Computed values

With AMSET without the carriers' screening of phonons (r2SCAN's bands fitted to HSE06's, with spin-orbit coupling), we obtain for Tl2CuCdScTe4 in Cm a mobility of holes at 600 K by AMSET of 11 cm²/(V s), a peak power factor with holes at 600 K by AMSET of 7.7 μW/(cm K²), a Seebeck coefficient with 10¹⁹ holes per cm³ at 600 K by AMSET of 392 μV/K, a peak figure of merit with holes at 600 K for an assumed lattice of 0.36, a mobility of holes at 600 K by AMSET along the second-best axis of 13 cm²/(V s) and a rate at which polar phonons scatter holes in the pure crystal at 600 K of 238.4 per ps.
With r2SCAN+U, we obtain for GaV2O4F in C2/m, monoclinic (remark: the magnetic order is undecided) a largest atomic moment of 1.55 μB, a magnetisation of 0.50 T and a lead of parallel spins over the best other order of 0.0 meV per magnetic atom.